delafossite PdCoO2 (R-3m), -4.5% uniaxial strain along [1-100] by LAK (remark: doubtful) → density of states within about 0.2 eV of the Fermi level 0.117 states/eV per atom